| compound | space group | system | theory | remark | result |
|---|---|---|---|---|---|
| (010) Ti3Cu2Al4 surface | C2/m | 8.5 Å thin film | r2SCAN meta-GGA | - | workfunction 4.52 eV |
| Ti5Co | P63/mmc | - | r2SCAN meta-GGA | - | mean density of states in a window of roughly ±0.4 eV centred on EF 1.137 states/eV per atom |
| IrSn4 | P4/nbm | - | SCAN+rVV10 | - | reflectance at 589 nm 61.54 %; n(589 nm) 3.406; optical extinction coefficient at a wavelength of 589 nm 4.001; n(193 nm) 0.857; optical extinction coefficient at a wavelength of 193 nm 2.421 |
| MgY3C | Pm-3m | neutral vacant C site, simulation box of 40 atoms | r2SCAN meta-GGA | - | mean outward displacement of first-shell atoms from the defect site 0.101 Å; displacement d_max of the most displaced host atom 0.101 Å |
| (010) Cd2HgTe3 surface | Cmc21 | 11.9 Å thin film | r2SCAN+rVV10 | - | E_vac − E_VBM 5.37 eV |
| CuI2Cl | P21/m | - | SevenNet-l3i5 (machine-learned potential) | - | Debye temperature from elastic wave velocities 104.8 K |
| NaAuI4O12 | P1 | Mo substitutional on I (site 2 of 4), site fraction 1/8 | GGA-PBEsol | - | calculated HOMO-LUMO gap 0.344 eV |
| (100) SrMgHfPt2 surface | I-4m2 | 4.3 Å thin film | GGA-PBEsol | - | calculated energy band gap 0.00 eV |
| YScN2 | R-3m | neutral vacant Y site, simulation box of 28 atoms | DD-r2SCANH | doubtful: the moment doesn't fit the electron count, so bands are partly filled on this k-mesh | calculated widest gap in the density of states around EF 0.870 eV; calculated HOMO-LUMO gap 0.000 eV; total spin magnetic moment of the cell 2.75 μB; largest local spin magnetic moment μ_spin 0.382 μB |
| (010) Rb2AgCl7 surface | C2/m | 13.7 Å thin film | PET-OMAD-S (machine-learned potential) | - | E_surf 0.10 J m-2 |
| AgSn4Sb5 | I4/mmm | - | GGA-PBEsol | - | calculated energy band gap 0.00 eV |
| (11-20) TaWCN surface | P-6m2 | 7.3 Å thin film | r2SCAN meta-GGA | - | mean density of states in a window of roughly ±0.2 eV centred on EF 0.519 states/eV per atom |